First-principles data

- BeRhOsSi (No. 139): r2SCAN bulk modulus 271 GPa
- AuLa3O4 (No. 123): HSE06 calculated band-gap energy 1.48 eV
- UThN2 (No. 166): r2SCAN total magnetic moment per atom 0.45 μ_B/atom
- Nb2O2N (No. 164): the learned potential PET-MAD, at its own relaxed structure and not DFT's V0 (MLIP-relaxed structure) 11.72 Å³ per atom, formation energy ΔEf with structures relaxed and evaluated by a machine-learned interatomic potential -2.021 eV per atom, ML-potential decomposition energy (negative if stable, all structures relaxed with the same potential) 187 meV atom⁻¹
- TcCrF6 (No. 148): HSE06 electronic band gap at the HSE06 level 1.57 eV
- WMgLaNaO6 (No. 12): HSE06 calculated Eg^dir 4.70 eV
- distrontium iridium tetroxide (No. 139): r2SCAN ΔHf -2.17 eV per atom
- Ba3NS (No. 12): HSE06 total magnetic moment per atom 0.00 μ_B/atom
- BaZnSn2Se6 (P1): r2SCAN D_calc 5.10 g/cm3, E_hull (compound itself excluded from the hull) 34 meV atom⁻¹, cohesive energy (E_coh) 3.41 eV per atom
- Fe6Zn2CN (Amm2): r2SCAN ΔHf 0.01 eV per atom
- ScNaSe2 (No. 65): r2SCAN optical dielectric constant calculated with r2SCAN 6.53
- AgRh2Zr6 (No. 140): r2SCAN shear modulus 12 GPa, modulus of elasticity in tension 36 GPa
- CdMg4S5 (No. 12): HSE06 calculated band-gap energy 3.01 eV
- SrI2·H2O (No. 62): r2SCAN+rVV10 ΔHf -1.56 eV per atom; vs expt.: formation enthalpy -212.2 kcal/mol for SrI2(H2O)1 (single crystal, 298 K)
- OsLa2Ca7 (No. 187): r2SCAN calculated band-gap energy 0.00 eV
- Cr2MnTl2O6 (No. 62): r2SCAN+rVV10 atomic volume 13.1 Å³ per atom
- CdPtF4 (I4/mcm): r2SCAN D_calc 7.95 g/cm3, E_hull (compound itself excluded from the hull) 112 meV atom⁻¹, cohesive energy (E_coh) 3.50 eV per atom
- lithium zirconium chloride (No. 12), NM calculation: r2SCAN atomic volume 27.2 Å³ per atom
- SnFeNa3S5 (No. 21): r2SCAN D_calc 2.62 g/cm3, E_hull (compound itself excluded from the hull) 113 meV atom⁻¹, cohesive energy (E_coh) 3.46 eV per atom
- RhMoGe (No. 189): r2SCAN atomic volume 14.9 Å³ per atom
- ScPd6Bi (Fm-3m): r2SCAN bulk modulus 151 GPa
- InCo3N (No. 221): r2SCAN atomic volume 11.2 Å³ per atom
- Ni6Li2B (No. 123): r2SCAN ΔHf -0.03 eV per atom
- Nb2Ni3Be12Ga2 (R-3m): r2SCAN D_calc 5.28 g/cm3, E_hull (compound itself excluded from the hull) 41 meV atom⁻¹, cohesive energy (E_coh) 4.38 eV per atom, electronic density of states at the Fermi level N(EF) 0.35 per eV per atom